Calculated properties

Compound; Symmetry; Method; Remark; Energy relative to the composition-weighted average of HgZnSe₂ and CdZnSe₂ in their Pmn21 forms [meV atom⁻¹]
monoclinic CdHgSe₄Zn₂; Pm, no. 6; HSE12s; doubtful: it includes the strain energy of another functional's geometry; 0.015